According to r²SCAN, cleavage through a sheet of P on Si sites in the (001) plane of moly disilicide (space group No. 139) (C11b structure, P sheet of 2.44 nm⁻² or 1 per 4 primitive surface cells, uncharged cell, fracture plane between atomic layers spaced 1.33 Å, Si outermost on each face) (remark: not checked against measurements) has a change in unrelaxed cleavage energy per P atom with respect to the pristine crystal of -1.11 eV, a critical cleavage stress σ_c for rigid separation of 34.1 GPa and a relative change in cohesive strength (peak traction) vs. the pure crystal of -3.7 %.